First-principles data

According to DFT (r2SCAN), Sr2PtZn3Ge4 in P-4m2 has a real dielectric function ε1(633 nm) of -1.2 and an imaginary part of the dielectric constant at a wavelength of 633 nm of 8.7. According to DFT (r2SCAN), Pd₄Pt₃In in C2/m has a real dielectric function ε1(633 nm) of -13 and an imaginary part of the dielectric constant at a wavelength of 633 nm of 21. At the DFT (r2SCAN) level, Sr₅Sn₃ in I4/mcm shows a real dielectric function ε1(633 nm) of 17 and an imaginary part of the dielectric constant at a wavelength of 633 nm of 21. At the DFT (r2SCAN) level, MgPt₆Ge in P4/mmm shows a real dielectric function ε1(633 nm) of 5.2 and an imaginary part of the dielectric constant at a wavelength of 633 nm of 36.